Calculated properties

Ti9N8 (space group P-31m) | r2SCAN | magnetic moment 0.00 Bohr magnetons per atom